Simulation summary

According to r²SCAN, a Zn atom (neighbours O at 2.08, 2.13, 2.15 and 2.15 Å; H at 1.58 Å; nearest metal Zn at 2.73 Å; 1.58 Å from the defect) at an O vacancy holding one H (charge -1; as H on metal; the missing O was bonded to 1 In and 3 Zn; nearest metals In at 1.4 Å, Zn at 2.2 Å, Zn at 2.4 Å, Zn at 3.0 Å and In at 3.2 Å) in non-crystalline InGaZnO4 (remark: not checked against measurements; a learned potential made the glass; metals trap two of the electrons, and in HSE06 such forms are almost never as stable as charge +1; includes a lasting rearrangement of the glass; without the cell's charged background, about 0.2 eV higher per unit of positive charge; with the core hole its sign may differ) has a Zn 1s XPS binding energy shift (initial-state approximation) referenced to the mean of all Zn sites in the defect-free film of 0.65 eV and an initial-state contribution to the Zn 1s binding energy shift, referenced to the same atom with no defect present of 0.37 eV.